We ran PET-OMat-S (machine-learned potential) on Ti2RuFeO6 [R3] (remark: doubtful: it relaxed to a cell whose proportions differ from the given one's by over 8%) and found that its mean atomic volume is 10.6 Å3/atom. When InGaN2 [P63mc] is calculated with PBEsol, the mean atomic volume is 12.5 Å3/atom. We ran rev-vdW-DF2 on CdSn2ZnO4 [Imm2] (at a pressure of 3 GPa) and found that its mean atomic volume is 15.6 Å3/atom. We ran PBE+D3(BJ) on AlB3Sb4 [Imm2] and found that its mean atomic volume is 22.8 Å3/atom.